Simulation summary

compound; space group; case; functional; remark; result
monoclinic hafnium oxide; -; complex formed by a carbon-on-oxygen substitution and a tungsten-on-hafnium substitution, charge +1, spin 1/2, on the O site with 4 Hf at a mean 2.20 Å, about C1 symmetry, nucleus: O with 3 Hf at 2.15 to 2.29 Å and 1 W at 2.25 Å, 2.56 Å from the atom with the most spin; r²SCAN on HSE06 geometries; this charge is never the stable one; "quadrupole coupling eQVzz/h of ¹⁷O -2.45 MHz; net spin on the atom (in its Voronoi cell) 0.034 electrons"
reaction C2H2* → 2 CH* on Al-terminated θ-CuAl2(001) precovered with 5.5 N per nm²; -; simulation cell of 1.46 nm² in the surface plane; harmonic transition-state theory on rev-vdW-DF2; "this method missed its lab check on clean surfaces' barriers; the barrier may be too high, as the path starts above the reactants' lowest state; the surface itself rearranges; the layer rearranges into a higher form than its reference, and a lower one may exist; any barrier to entering the layer is left out"; log10 of the reaction probability per collision from the gas (300 °C, if the layer doesn't block it) 0.0
cubic ZnS (F-43m) with Al on 3.12% of the Zn sites (8.0×10²⁰ cm⁻³); -; periodic array of neutral dopants, at the undoped r2SCAN lattice, no spin-orbit coupling; DFT-r2SCAN; the same calculation in HSE06 missed its lab check; theoretical change in the band gap on doping (between the host-like band edges) 0.008 eV
polar o-ZrO2 co-doped on the cation sublattice with La (6.25%) and Mo (3.12%); -; no applied stress, one quasirandom Zr29La2MoO64 supercell, single-domain homogeneous reversal, Pbcm-mediated, O crossing from one side of the cation planes to the other; HSE06 on r²SCAN+rVV10 geometries; not checked against measurements; switching barrier 152.9 meV per formula unit
α-cristobalite SiO2(101) with 4.9 single silanols per nm²; -; "reaction O-Zr(C5H5)(NMe2)2* + NH3 → O-Zr(NH2)(NMe2)2* + CpH (co-reactant's ligand exchange; following O-H* + ZrCp(NMe2)3 → O-Zr(C5H5)(NMe2)2* + HNMe2; the grafted Zr is bonded to one O of the surface), 1.63 nm² cell"; transition-state theory on HSE06-D3(BJ)//r²SCAN+rVV10 with a ωB97M-V cluster correction; "r2SCAN+rVV10 missed its lab check on barriers; a barrierless path may exist; a higher saddle may lie on the way"; "log10 of the rate constant of crossing the barrier in s⁻¹ (from the adsorbed state, 300 °C) -1.6; log10 of the rate constant of crossing the barrier in s⁻¹ (from the adsorbed state, 400 °C) 0.6"
gaseous SnH(NH2)3; -; name: triamidohydridotin; binary-encounter-Bethe (BEB) theory on G0W0 levels//ωB97X-D3(BJ); not checked against measurements; "electron-impact ionization rate coefficient (Maxwellian electrons, kT = 2 eV) 4.2e-16 m³/s; electron-impact ionization rate coefficient (Maxwellian electrons, kT = 3 eV) 3.1e-15 m³/s; electron-impact ionization rate coefficient (Maxwellian electrons, kT = 5 eV) 1.9e-14 m³/s; electron-impact ionization rate coefficient (Maxwellian electrons, kT = 10 eV) 9.4e-14 m³/s"
Co_6 on fully CH3-terminated Si(111) (one CH3 on each top Si atom); -; -; r²SCAN+rVV10; "this method missed its lab check; reactions weren't searched for, so a lower one may exist"; energy of a form that breaks surface bonds, relative to the lowest intact form 1.10 eV
diamond-cubic germanium; Fd-3m; complex formed by a substitutional indium dopant and a substitutional indium dopant, total spin moment of 1 μB in the -1 charge state and 0 μB in the -2 charge state; HSE06 + one-dimensional multiphonon theory; "the pair isn't bound at some charges; from an extrapolated curve; other routes probably dominate; such values missed their lab check badly, and real capture can be far faster"; "direct multiphonon capture cross-section at 300 K (hole capture at charge -2) 4.4e-19 cm²; direct multiphonon capture cross-section at 150 K (hole capture at charge -2) 1.9e-21 cm²; direct multiphonon capture cross-section at 450 K (hole capture at charge -2) 9.7e-18 cm²; direct multiphonon capture coefficient at 300 K (hole capture at charge -2) 8.3e-12 cm³/s; activation energy of the capture cross-section near 300 K (hole capture at charge -2) 0.21 eV"